{"formula": "Hg4CdTe5", "sg": "I-4m2", "xc": "PET-OMAD-S+D3(BJ) (machine-learned potential)", "E_f [eV/atom]": -0.09}